First-principles data

Formula & Space group & Theory & Remark & Magnetic moment [μ_B/atom] & measured \\
\hline
rhombohedral CdAgF3 & R3c & r²SCAN & - & 0.00 & - \\
orthorhombic Sn4AuCs3 & Pmmn & r²SCAN & - & 0.00 & - \\
FeRh3Al4 & P4/mmm & r²SCAN & the magnetic order is undecided & 0.07 & - \\
tetragonal In8PtLi2 & P4/mmm & r²SCAN & - & 0.00 & - \\
juangodoyite Na2CuC2O6 & P21/c & r²SCAN+U & the magnetic order is undecided & 0.09 & - \\
orthorhombic CsPO2F2 & Pnma & r²SCAN & - & 0.00 & - \\
Mg3Ni3MnO8 & C2/m & r²SCAN+U & - & 0.07 & - \\
Na2Pb3S4 & C2/c & r²SCANh & - & 0.00 & - \\
orthorhombic Bi2SeS2 & Pnma & r²SCAN+rVV10 & - & 0.00 & - \\
rutile ZnF2 & P42/mnm & r²SCAN & - & 0.00 & - \\
monoclinic NiFeSb4 & P21/c & r²SCAN & - & 0.00 & - \\
perovskite CrSrO3 & - & r²SCAN & - & 0.00 & - \\
tetragonal CoFe3 & P4/mmm & r²SCAN & - & 2.44 & CoFe3 (phase not stated): saturation moment per atom 2.5 μB (approximate peak value of Fe-Co alloys near this composition) \\
BiCuS2 & Pnma & r²SCAN+rVV10 & - & 0.00 & - \\
hexagonal Al5Co2 & P63/mmc & PBEsol & - & 0.00 & - \\
triclinic Ti2Fe3Li5O10 & P1 & r²SCAN & - & 0.00 & - \\